{"formula": "ordered AgTe0.25Se0.25S1.5", "sg": "P1", "xc": "DFT-PBEsol", "remark": "doubtful", "hole effective mass (harmonic mean over directions) [m_e]": 1.264}
{"formula": "Sn2PtSe4S2", "sg": "C2/m", "xc": "rev-vdW-DF2", "remark": "doubtful", "hole effective mass (harmonic mean over directions) [m_e]": 0.582}
{"formula": "BaSr3Sb2O", "sg": "I4mm", "xc": "DFT (LDA)", "hole effective mass (harmonic mean over directions) [m_e]": 0.193, "Hill shear modulus [GPa]": 27.22, "VRH Young's modulus [GPa]": 67.94, "C11 [GPa]": 92.84, "C12 [GPa]": 27.08, "C13 [GPa]": 25.79}
{"formula": "Ba3Hf2O7", "sg": "I4/mmm", "xc": "DFT-r2SCAN", "remark": "doubtful", "hole effective mass (harmonic mean over directions) [m_e]": 1.457}